Calculated properties

According to PBEsol, SnSi4 [C2, #5] has a mean interatomic distance between tin and its 4 nearest neighbouring atoms of 2.578 angstrom.

At the PBE level, SnHfGeSi3N8 [Pm, #6] shows a mean interatomic distance between tin and its 4 nearest neighbouring atoms of 2.014 angstrom and a mean interatomic distance between hafnium and its 4 nearest neighbouring atoms of 1.999 angstrom.

At the PBE level, SnHfO4 [P2_1/m, #11] shows a mean interatomic distance between tin and its 4 nearest neighbouring atoms of 2.085 angstrom.

At the PBEsol level, SnGeSi2O8 [P1] shows a mean interatomic distance between tin and its 4 nearest neighbouring atoms of 1.948 angstrom.

According to PBE, PbSn2Ge8Si3 [Cm, #8] has a mean interatomic distance between tin and its 4 nearest neighbouring atoms of 2.716 angstrom and a mean interatomic distance between lead and its 4 nearest neighbouring atoms of 2.826 angstrom.

According to PBEsol, Sn2TiO6 [C222, #21] has a mean interatomic distance between tin and its 4 nearest neighbouring atoms of 1.938 angstrom.

At the PBEsol level, Sn3HfGe2Si2O16 [C2, #5] shows a mean interatomic distance between tin and its 4 nearest neighbouring atoms of 2.090 angstrom and a mean interatomic distance between hafnium and its 4 nearest neighbouring atoms of 2.113 angstrom.

At the PBEsol level, SnSiO4 [Pc] shows a mean interatomic distance between tin and its 4 nearest neighbouring atoms of 2.011 angstrom.

At the PBEsol level, Sn5GeN8 [Pm] shows a mean interatomic distance between tin and its 4 nearest neighbouring atoms of 2.040 angstrom and a mean interatomic distance between germanium and its 4 nearest neighbouring atoms of 1.896 angstrom.